compound, case, functional, remark, equilibrium charge state for any Fermi level position in the Si gap [e]
SiO2/Si(001) interface (model 3), "Si dangling bond (backed by three Si, a centre of the Pb family) with added NH2 near the interface, 0.9 Å into the Si from interface 1", DFT-HSE06, one site in one model; shallow levels aren't counted; a lower structure may be missing, 0.00